Computed values

r²SCAN+rVV10 gives Ca₂IrCu (space group R3m, No. 160) an enthalpy of formation of -0.19 eV per atom.
r²SCAN gives Hf₂TiOs₂Pd₂ (space group I4/mmm, No. 139) an enthalpy of formation of -0.74 eV per atom.
r²SCAN predicts that AgZn₂GaS₄ (space group I4̄2m, No. 121) has an enthalpy of formation of -0.80 eV per atom.
r²SCAN gives BaTi₂Tc₃ (space group P4/nmm, No. 129) an enthalpy of formation of 0.09 eV per atom.
r²SCAN gives Hf₃Ta₃N₈ (space group P6̄, No. 174) an enthalpy of formation of -1.38 eV per atom.
r²SCAN+U+rVV10 gives La₃CuO₆ (space group P2/m, No. 10) an enthalpy of formation of -3.02 eV per atom.
r²SCAN+U predicts that Ti₅W₄O₁₂(PO₄)₇ (space group P1, No. 1) has an enthalpy of formation of -2.58 eV per atom.
r²SCAN gives SrCuIn (space group Pnma, No. 62) an enthalpy of formation of -0.31 eV per atom.
r²SCAN gives ScPd₅Ga₂ (space group I4/mmm, No. 139) an enthalpy of formation of -0.78 eV per atom.
r²SCAN gives Cu₂AuO₃ (space group P2/m, No. 10) an enthalpy of formation of -0.48 eV per atom.
r²SCAN predicts that TiTaAuN (space group R3̄m, No. 166) has an enthalpy of formation of -0.99 eV per atom.
r²SCAN predicts that Sr3Ta2O8 (space group C2/c) has an enthalpy of formation of -3.24 eV per atom.